Computed values

We ran rev-vdW-DF2 on CCH2CHC adsorbed on Rh(211) with an O precoverage of 5.6 nm⁻² (surface cell area 1.07 nm²) (remark: the layer rearranges into a higher form than its reference, and a lower one may exist; the search may have missed a lower arrangement of the layer) and found that its minimum adsorbate–surface C–Rh distance is 1.93 Å, its largest C-C bond length inside the adsorbate is 1.51 Å and its d_max(C-H) within the adsorbate is 1.11 Å. We ran HISS on substitutional F on the O site in amorphous Ga-Zn-O (Ga:Zn = 1:2) (mean over sites, E_F = E_c, versus ½F2 and ½O2) (remark: a learned potential made the glass; not checked against measurements) and found that its formation energy at charge +1 is -0.14 eV. We ran HSE06 on r2SCAN geometries on an In atom (neighbours O at 2.05, 2.12, 2.18, 2.19 and 2.22 Å; nearest metal Zn at 3.06 Å; 4.6 Å from the defect) at an O vacancy with one H 2.5 Å away (charge 0; as H on metal; the missing O was bonded to 3 In; the metals nearest to the vacant site are In at 2.1 Å, In at 2.1 Å, In at 2.2 Å, Zn at 2.9 Å and Ga at 3.5 Å) in melt-quenched amorphous InGaZnO4 (quench rate 3 K/ps) (remark: not checked against measurements; a learned potential made the glass; it may ionize in a larger cell; this method's Ga and In couplings were 30 to 70% too small in two measured radicals; the isotropic part lacks core polarization; this form is never the stable one in HSE06) and found that its isotropic part of the ¹¹⁵In hyperfine tensor is 167 MHz, its weakest principal hyperfine coupling to the indium-115 nucleus is 162 MHz, its principal value of A(¹¹⁵In) with the second-largest magnitude is 163 MHz and its largest-magnitude eigenvalue of the In-115 hyperfine matrix is 176 MHz. We ran PBEsol on HSE06 geometries on a nearest-neighbor Cl_O–Nb_Zr pair in monoclinic ZrO2 (Q = 0, S = 1, O site, CN 3, avg. d(O–Zr) = 2.09 Å, ~C1) and found that its integrated spin density summed over all Cl sites is 0.06 electrons, its integrated spin density summed over all Nb sites is 1.23 electrons, its integrated spin density summed over all O sites is 0.45 electrons and its integrated spin density summed over all Zr sites is 0.26 electrons. When the 14 O atoms (those within 4 Å of the defect) at an O vacancy (charge 0; the missing O was bonded to 3 Ga; nearest metals Ga at 1.5 Å, Ga at 1.7 Å, Ga at 2.9 Å, Ga at 3.0 Å and Zn at 3.5 Å) in amorphous ternary oxide containing gallium and zinc in a mole ratio of 5 to 1 is calculated with DFT-r2SCAN (remark: not checked against measurements; a learned potential made the glass), the mean O 1s binding energy shift in the initial-state approximation, relative to the same atoms without the defect is -0.06 eV. We ran PBEsol on HSE06 geometries on a nearest-neighbor Mg_Hf–N_O pair in HfZrO4 (Pc) (polar orthorhombic phase, Hf and Zr in alternate (001) planes, charge +2, spin 1/2, on the O site with 2 Hf and 1 Zr at a mean 2.11 Å, about C1 symmetry, nucleus: O with 1 N at 1.34 Å, 1 Mg at 2.09 Å, 1 Zr at 2.39 Å and 1 Hf at 2.89 Å, 1.34 Å from the atom with the most spin) and found that its isotropic part of the ¹⁷O hyperfine tensor is -9.80 MHz, its anisotropic ¹⁷O hyperfine coupling constant b (A∥ = a + 2b) is -35.1 MHz, its quadrupolar coupling constant χ of oxygen-17 is -11.4 MHz and its Voronoi spin population of the atom is 0.204 electrons. When Ru_Ti in tetragonal SrTiO3 (I4/mcm) (overall spin moment 2 μB when the defect charge is 0, 1 μB when it is -1) is calculated with DFT-r2SCAN (remark: depends on the cell's size; may include a distortion of the host itself; from an extrapolated curve; such barriers missed their lab check, and real ones can be far lower), the classical hole capture barrier at charge -1 from the configuration coordinate diagram is 0.60 eV. When an O atom (bonded to 2 In and 2 Zn; 3.86 Å from the defect) at interstitial H (charge -1; as a hydroxyl; nearest metals Zn at 2.4 Å, Ga at 2.4 Å, Zn at 2.4 Å, Zn at 2.7 Å and Ga at 3.1 Å) in amorphous In-Ga-Zn-O (In:Ga:Zn = 2:1:3) is calculated with DFT-r2SCAN (remark: not checked against measurements; a learned potential made the glass; it may ionize in a larger cell; metals trap two of the electrons, and in HSE06 such forms are almost never as stable as charge +1; without the cell's charged background, about 0.2 eV higher per unit of positive charge; with the core hole its sign may differ), the initial-state ΔBE(O 1s) vs. the O mean in the defect-free film is -0.28 eV and the defect-induced initial-state shift in the O 1s binding energy of the same atom is 0.06 eV.